{"formula": "CdZnCl2Br2", "sg": "Cm", "case": "2D sheet, 1 layer thick", "xc": "SCAN", "hole effective mass mh* harmonically averaged over directions [m_0]": 0.893}
{"formula": "BiTeI (bismuth telluride iodide)", "sg": "P3m1", "case": "2D sheet, 3-layer", "xc": "r2SCAN+D3(BJ)", "hole effective mass mh* harmonically averaged over directions [m_0]": 0.946}
{"formula": "Zr3Si3N8", "sg": "R3", "xc": "r2SCAN", "hole effective mass mh* harmonically averaged over directions [m_0]": 1.537}
{"formula": "InBr3 (indium(III) bromide)", "sg": "C2/m", "case": "2D sheet, 1 layer thick", "xc": "PBE+D3(BJ)", "remark": "doubtful", "hole effective mass mh* harmonically averaged over directions [m_0]": 0.957}